Computed values

With r2SCAN, we obtain for Al₂B₄N₃P₃ (C222, orthorhombic) a hole effective mass (harmonic mean over directions) of 0.540 mₑ, a G_VRH of 125.6 GPa, a Hill-averaged Young's modulus of 308.2 GPa, a Poisson's ratio from the Hill-averaged bulk and shear moduli of 0.227 and a longitudinal sound velocity v_l (polycrystalline) of 10.63 km/s.
Calculations on CsLi₂As (Pmmn, orthorhombic) with mTASK (remark: doubtful) yield a hole effective mass (harmonic mean over directions) of 0.652 mₑ.
Calculations on AgZn₂AlSO₃ (Cm, monoclinic) with LMBJ yield a hole effective mass (harmonic mean over directions) of 2.931 mₑ.
With HSE06, we obtain for Ca₂Sn₃PbTe₆ (C2, monoclinic) (remark: doubtful) a hole effective mass (harmonic mean over directions) of 0.128 mₑ.
Calculations on As₂SSe₂ (C2/m, monoclinic) with r²SCAN+D3(BJ) yield a hole effective mass (harmonic mean over directions) of 0.445 mₑ.
With r2SCAN, we obtain for Rb2PbCl6 (P-3m1) (remark: doubtful) a hole effective mass (harmonic mean over directions) of 1.705 mₑ.
Calculations on Ca₂ThTe₄ (Cmmm, orthorhombic) with PBEsol yield a hole effective mass (harmonic mean over directions) of 0.975 mₑ, a G_VRH of 17.29 GPa, a Hill-averaged Young's modulus of 42.69 GPa, a Poisson's ratio from the Hill-averaged bulk and shear moduli of 0.235, a longitudinal sound velocity v_l (polycrystalline) of 3.009 km/s and a v_t (polycrystal) of 1.772 km/s.
With r²SCAN+D3(BJ), we obtain for AuAlS₂ (R3̄m, rhombohedral) a hole effective mass (harmonic mean over directions) of 0.617 mₑ.